Within LC-ωPBE-D3(BJ)/SMD//B3LYP-D4, the aqueous oxidation of the Si-H bond of Si(OSiH3)2(SiH3)-H (a cluster model of silicon's native oxide) by HO2⁻ (3 extra explicit H2O, [etchant] = 1 M, multistep oxidation pathway) (remark: this method missed its lab check) is found to have a Gibbs energy of the reactant complex relative to the separated reactants (25 °C) of 26.9 kJ/mol, a Gibbs energy of the intermediate relative to the separated reactants (adduct, 25 °C) of 1.0 kJ/mol, a Gibbs energy of the second transition state relative to the separated reactants (H-O forms, Si-H breaks, O-O breaks and H transfer, 25 °C) of 73.0 kJ/mol and a Gibbs energy of the product complex relative to the separated reactants (25 °C) of -467.7 kJ/mol. The reaction O-H* + MoO2Cl2 → O-MoO2Cl* + HCl at a full inhibitor layer of 2,2,6,6-tetramethyl-3,5-heptanedione (enol) (bound by Hthd + OH* → C11H19O2* + H2O; 1.8 per nm²), less one molecule per cell, on a-Al2O3 with an OH site density of 7.2 sites/nm² (A = 1.11 nm² per cell) was studied in optB88-vdW//r2SCAN+rVV10 (remark: not checked against measurements; one patch of a glass that a learned potential made; the slab has a lower form), where its transition-state energy (relative to the separated reactants) equals -1.04 eV, its activation barrier (from the adsorbed state) equals 0.67 eV, its reaction energy (from the separated reactants to the adsorbed products) equals -1.41 eV and its reaction energy (from the separated reactants to the separated products) equals -0.94 eV. the elementary step Al(CH3)Br* + * → Al(CH3)* + Br* on Mo(111) was studied in rev-vdW-DF2, where its Al-Br distance in the transition state (breaking bond) equals 3.84 Å, its magnitude of the transition state's imaginary frequency (rigid slab) equals 34 cm-1, its net Bader charge on the adsorbate in the transition state equals -0.23 e and its zero-point correction to the forward barrier equals -0.01 eV. a near-interface Ge vacancy in a pseudomorphic Si0.75Ge0.25/Si(001) heterostructure (3.4 Å into the Si0.75Ge0.25 from interface 1, at a site bonded to 2 Ge + 2 Si, Fermi level at the VBM of Si0.75Ge0.25, against Ge) was studied in r2SCAN (remark: one site in one model; includes a wider rearrangement of the stack; not checked against measurements), where its formation energy (charge 0) equals 3.24 eV, its formation energy (charge -1) equals 3.50 eV and its formation energy (charge -2) equals 3.96 eV. Within CCSD(T)//ωB97X-D3(BJ), the gas-phase dissociative electron attachment e⁻ + 2-C4F6 → CF3CCCF2⁻ + F (parent molecule: hexafluoro-2-butyne) (remark: not checked against measurements) is found to have a thermochemical threshold energy at 0 K of 2.74 eV. the aqueous cleavage of the Si-O bond of Si(OH)3-OC2H5 (a cluster model of deposited SiO2) by F⁻ (3 additional explicit H₂O, etchant at 1 mol L⁻¹, associative reaction path) was studied in PBE0-D3(BJ)/SMD//B3LYP-D4 (remark: this method missed its lab check; the change with temperature is unreliable), where its log10 of the Eyring rate per bond in s⁻¹ (80 °C, 1 mol/L of etchant) equals 0.2. The H_i-Ga_Sn associate in rutile stannic oxide (No. 136) (charge 0, atom: Ga with 6 O at 1.89 to 2.24 Å, part of the defect) was studied in r2SCAN ΔSCF (remark: such values missed their lab check, which had only other elements), where its core-level Ga 2p binding-energy shift (relative to Ga on Sn's site at charge -1) equals 0.55 eV, its initial-state part of the Ga 2p shift (relative to Ga on Sn's site at charge -1) equals 0.56 eV and its final-state (screening) part of the Ga 2p shift (relative to Ga on Sn's site at charge -1) equals -0.01 eV. O vacancy with added N near the amorphous SiO2/amorphous InGaZnO4 interface (0.7 Å from interface 2 on the amorphous InGaZnO4 side) was studied in HSE06 (remark: one site in one model; not checked against measurements), where its binding energy (positive if bound) relative to a free N atom (charge +1 before and after) equals 3.96 eV and its binding energy (positive if bound) relative to a free N atom (charge 0 before and after) equals 4.94 eV. An O atom (bonded to H and C; donating an H bond to O) of intact adsorbed hexafluoroacetylacetone (enol) on Si-terminated bare CoSi2(111) surface (outermost trilayer Si-Co-Si) (coverage 0.91 × 10¹⁴ cm⁻²) was studied in RPBE ΔSCF on r2SCAN+rVV10 geometries (remark: its lab check passed, but had no case like this), where its core-level O 1s binding energy (from the Fermi level, calibrated to one measured line) equals 532.12 eV. the gas-phase dissociative ionization e⁻ + Si(OH)(OEt) → Si(OEt)⁺ + OH + 2 e⁻ was studied in PBE0-D3(BJ)//ωB97X-D3(BJ) (remark: not checked against measurements), where its thermochemical threshold energy at 0 K equals 11.35 eV. the reaction CHCHCHCHCCCHCH* → CHCHCCCHCH* + C2H2* on Si-terminated IrSi(011) (axes b < a < c) was studied in rev-vdW-DF2 (remark: this method missed its lab check), where its activation barrier from the adsorbed reactant equals 1.29 eV. Within rev-vdW-DF2, Mo/N-terminated β-Mo2N(001) with adsorbed MoO2N (remark: this method missed its lab check) is found to have a formation energy (against Mo(s), NH3(g), H2O(g) and H2(g)) of -2.01 eV. Within r2SCAN+rVV10, Mg-doped wurtzite ZnO with Mg on 50% of cation sites, confined to alternate (0001) planes (Zn24Mg24O48 supercell, zero stress) is found to have a volume per cation site of 23.43 Å³, a c/a ratio of 1.570 and a mean internal parameter u of 0.3870. the aqueous cleavage of the Si-H bond of Si(OSiH3)3-H (a cluster model of silicon's native oxide) by F⁻ (3 further explicit waters, etchant at 1 mol/L, associative path) was studied in PBE0-D3(BJ)/SMD//B3LYP-D4 (remark: this method missed its lab check), where its Gibbs energy barrier at 25 °C (largest rise from the reactants or any minimum reached first) equals 75.5 kJ/mol and its log10 of the Eyring rate per bond in s⁻¹ (25 °C, 1 mol/L of etchant) equals -0.4. Within r2SCAN-D4//PBE0-D3(BJ), the gas-phase reaction TaF4(NiPr2) → TaHF4 + iPrN=CMe2 (remark: not checked against measurements) is found to have a reaction enthalpy at 298 K of 194.8 kJ/mol. CH3CH2CH3 on Si-terminated Mo3Si(110) was studied in rev-vdW-DF2 (remark: this method missed its lab check on binding energies), where its harmonic free energy of adsorption at 10 Pa (200 °C) equals 0.72 eV, its harmonic free energy of adsorption at 10 Pa (300 °C) equals 0.93 eV and its harmonic free energy of adsorption at 10 Pa (400 °C) equals 1.15 eV.